SrAgSn3 (space group I4mm) by r²SCAN => ΔEf -0.3 eV/atom
GaPd2Cu (space group Fm-3m) by RPA@r²SCAN => ΔEf -0.5 eV/atom
Al2Ga2AsSb3 (space group Pmm2) by PBEsol => ΔEf -0.2 eV/atom
Nb4InSiC2 (space group P-6m2, No. 187) by HSE06 (remark: doubtful: it includes the strain energy of another functional's geometry) => ΔEf -0.6 eV/atom
BaEu4Y (space group P4/mmm, No. 123) by r²SCAN (remark: doubtful: it relaxed to a cell whose proportions differ from the given one's by over 8%) => ΔEf 0.0 eV/atom
Sb2S2Se (space group R-3m, No. 166) by LDA => ΔEf -0.3 eV/atom
Pb2CdSnS4 (space group R-3m) by BEEF-vdW => ΔEf -0.6 eV/atom
Li2CdSnBr6 (space group R3) by PET-OMat-S (machine-learned potential) => ΔEf -1.2 eV/atom
PbFe2I6 (space group C2/m, No. 12) by HSE06 (remark: doubtful: it includes the strain energy of another functional's geometry) => ΔEf -0.7 eV/atom [experiment: PbFe2I6 (phase not stated): formation enthalpy -425.1 kJ/mol]
TaSiC2 (space group R3m, No. 160) by SCAN+rVV10 => ΔEf 0.0 eV/atom
Li2CaMgBr4Cl2 (space group P1, No. 1) by r²SCAN+D3(BJ) (remark: doubtful: it includes the strain energy of another functional's geometry) => ΔEf -2.1 eV/atom
Ag2ZnCl4 (space group I-4, No. 82) by PET-OMAD-S (machine-learned potential) => ΔEf -0.7 eV/atom
Hf2GaGe3 (space group R-3m, No. 166) by r²SCAN => ΔEf 0.1 eV/atom
RbAsSe3 (space group Immm, No. 71) by optB88-vdW => ΔEf -0.5 eV/atom
NiAu2Si (space group I-4m2, No. 119) by HSE06 (remark: doubtful: it includes the strain energy of another functional's geometry) => ΔEf 0.1 eV/atom
Ti3Cu2Al (space group P4/mmm, No. 123) by vdW-DF-cx (remark: doubtful: it includes the strain energy of another functional's geometry) => ΔEf -0.2 eV/atom
In2Ga2S3Te (space group Cm, No. 8) by LDA (remark: doubtful: it includes the strain energy of another functional's geometry) => ΔEf -0.5 eV/atom
ZrNb2Pt (space group P42/mmc) by rSCAN (remark: doubtful: it includes the strain energy of another functional's geometry) => ΔEf -0.5 eV/atom
Mg2HgZn2S5 (space group R3m, No. 160) by PBEsol => ΔEf -0.9 eV/atom
RaGa2H6 (space group R3m) by GAM (remark: doubtful: it includes the strain energy of another functional's geometry) => ΔEf 0.0 eV/atom
TiSi4C5 (space group I-4, No. 82) by MS0 => ΔEf -0.1 eV/atom
BaAl2Se2Te2 (space group Cccm, No. 66) by r²SCAN+D4+SOC => ΔEf -1.3 eV/atom
Al4P3N (space group P-43m, No. 215) by r²SCAN => ΔEf -0.8 eV/atom
HfZrMoRh (space group F-43m, No. 216) by PET-OMat-S (machine-learned potential) => ΔEf -0.5 eV/atom